When aniline adsorbed on bare TiN(111), ending in Ti (molecular adsorbate, areal density 1.08 nm⁻²) is calculated with r2SCAN+rVV10 (remark: the slab's magnetism is unchecked; the slab's magnetism is probably much exaggerated), the total Bader charge summed over the adsorbate atoms, net of nuclear charge is -2.39 e, the ΔΦ is -1.08 eV and the modulus of the adsorbate's Hirshfeld-projected spin magnetic moment is 0.19 Bohr magnetons.
When an isolated pair of neutral Be and Y atoms (lowest electronic state found, head-on collision, by centre-of-mass energy) is calculated with scalar-relativistic PBE0 (remark: not checked against measurements), the minimum internuclear distance at a collision energy of 1000 eV is 0.3469 Å and the minimum internuclear distance at a collision energy of 3000 eV is 0.2034 Å.
We ran PBE0-D3(BJ)/SMD//B3LYP-D4 with no outer waters on the aqueous conversion of [Y(C2O4)(H2O)7]⁺ (tricapped trigonal prismatic, singlet, ligand bound by 2 carboxyl O) to [Y(C2O4)(H2O)6]⁺ (square antiprismatic, singlet, ligand bound by 2 carboxyl O) (balanced by liquid water; ligand, in any protonation state: oxalate) (remark: not checked against measurements) and found that its standard Gibbs energy change (ΔG°, 25 °C) is -22.8 kJ mol⁻¹.
When the step in which adsorbed SiH4 and adsorbed Cl react to give adsorbed SiH3 and adsorbed HCl on Mo(110) is calculated with r2SCAN+rVV10//rev-vdW-DF2 (remark: not checked against measurements), the ΔrE for separately adsorbed species is 2.29 eV.